Calculated properties

Q: What does r²SCAN give for triclinic MgGe3O7 (P-1, no. 2)?
A: The bulk modulus is 211 GPa.

Task: estimate the r²SCAN+U result for the rhombohedral VAl3O6 (001) surface (R-3, no. 148).
Answer: surface energy 1.64 J/m²